Simulation summary

1. ordered Hf0.5Zr0.5O2 (space group Pc), strontium–hydrogen defect pair (Sr_Hf–H_i), polar orthorhombic phase, Hf and Zr in alternate (001) planes, charge 0, spin 1/2, about C1 symmetry, nucleus: Zr with 7 O at 2.02 to 2.29 Å, 4.02 Å from the atom with the most spin: r2SCAN on HSE06 geometries (remark: this charge is never the stable one) quadrupole interaction constant eQV_zz/h for zirconium-91 24.4 MHz, Voronoi spin population of the atom 0.009 electrons
2. m-zirconium dioxide, carbon–magnesium defect pair (CO–MgZr), charge -1, spin 1/2, on the O site with 3 Zr at a mean 2.09 Å, about C1 symmetry, nucleus: Zr with 6 O at 2.05 to 2.29 Å and 1 C at 2.61 Å, 2.61 Å from the atom with the most spin: r2SCAN on HSE06 geometries (remark: this charge is never the stable one; the sign means little, as η is near 1) quadrupole interaction constant eQV_zz/h for zirconium-91 -52.7 MHz